Cu2O(110) (Pn-3m) covered by HfS3(001) (P2_1/m), fit 2 by r2SCAN+rVV10 with HSE06 band edges -> hole barrier from HfS3 into Cu2O -1.13 eV, electron barrier from Cu2O into HfS3 -1.15 eV